Calculations on atomic P on the stepped Rh(211) surface (1.4 P atoms/nm², most stable site) with rev-vdW-DF2 yield a maximum host-atom displacement of 0.15 Å and a deformation energy E_def of the host lattice of 0.16 eV.